First-principles data

GGA-PBEsol run on Sc3Co2Pd (#123), neutral scandium antisite on the cobalt site (Sc_Co), 24-atom cell finished: mean density of states in a window of roughly ±0.4 eV centred on EF = 0.694 states/eV per atom, degree of spin polarisation around EF = 1.41 %, net magnetic moment of the simulation cell (spin only) = 1.487 Bohr magnetons, maximum local spin moment = 0.450 Bohr magnetons
r²SCAN run on Pb7SnS6Se2 (#10) finished: unit cell dimension a = 7.358 Å, lattice parameter b = 4.249 Å, unit-cell parameter c = 14.09 Å
optB88-vdW run on HfSnS2Te2 (#156), neutral tin antisite on the hafnium site (Sn_Hf), 24-atom cell, from the pure elements finished: energy of formation = 3.50 eV
HSE run on AgZnPO4 (#82), (1 0 0) slab, 5.1 Å film finished: calculated minimum direct energy gap = 3.991 eV
MS-PBEl run on FrInO2 (I-42d), (110) surface, 20.2 Å film (remark: doubtful: the cell may not be fully relaxed) finished: IP = 4.33 eV
rVV10 run on MnNb2S4Se2 (#156) (remark: not the ground state) finished: unit cell dimension a = 3.390 Å, unit-cell parameter c = 18.79 Å
r²SCAN run on PbSnSTe (#8) finished: effective mass of electrons = 0.26 m_0
HSE run on YRhSb (#216), lutetium incorporated on the yttrium sublattice (Lu_Y), 1 in 8 (remark: doubtful: it includes the strain energy of another functional's geometry) finished: energy of substitution = 0.09 eV
GGA-PBEsol run on Ni3ZnAl2 (P4/mmm) finished: mean density of states in a window of roughly ±0.2 eV centred on EF = 0.461 states/eV per atom, arithmetic mean of the Voigt and Reuss shear moduli = 63.57 GPa, E_Hill = 169.8 GPa, second-order elastic constant C11 = 204.0 GPa, second-order elastic constant C12 = 155.2 GPa, second-order elastic constant C13 = 158.1 GPa
PET-OMat-S (machine-learned potential) run on Co2PtNi4 (#44) finished: volume per atom = 11.6 A^3/atom
AM05 run on RuIr3 (#139), palladium incorporated on the ruthenium sublattice (Pd_Ru), 1 in 8 finished: mean density of states in a window of roughly ±0.4 eV centred on EF = 0.915 states/eV per atom
BEEF-vdW run on L21 Co2FeAl, silver incorporated on the cobalt sublattice (Ag_Co), 12.5% Ag (remark: doubtful) finished: degree of spin polarisation around EF = -31.72 %
LAK run on Ca2SnO4 (Pbam), Nb substituting for Sn, 1 in 4 (remark: doubtful: it includes the strain energy of another functional's geometry) finished: energy of substitution = -2.12 eV
rVV10 run on Ta2NbRu4Co5 (#6), neutral ruthenium vacancy defect (Vac_Ru) (next to 6 Co, 1 Nb, 2 Ru and 3 Ta), 24-atom cell, from the pure elements (remark: doubtful: it includes the strain energy of another functional's geometry) finished: energy of formation = 1.54 eV
BEEF-vdW run on Pb3SnSe4 (#31), germanium incorporated on the lead sublattice (Ge_Pb) (site 1 of 2), 1 in 12 (remark: doubtful: it includes the strain energy of another functional's geometry) finished: energy of substitution = 0.79 eV
HSE run on Y4RuPt3 (#123), (1 1 0) slab, 4.8 Å film (remark: doubtful: it includes the strain energy of another functional's geometry) finished: γ_surf = 1.15 J m-2